DFT results

crystal & symmetry & functional & theoretical band gap [eV] \\
\hline
Sn$_{2}$GeO$_{6}$ & P4$_{2}$/mnm, tetragonal & r2SCAN+rVV10 & 1.88 \\